crystal, functional, remark, ΔE_diss(0 K) [eV]
the gas-phase dissociation Ga(OMe)⁺ → Ga⁺ + OCH3, ωB97M-V//ωB97X-D3(BJ), not checked against measurements, 1.02
elimination of neutral H2O from gaseous SnCl4(OH2)⁻ (a loosely bound anionic complex) to form SnCl4⁻, ωB97M-V//ωB97X-D3(BJ), not checked against measurements, 0.33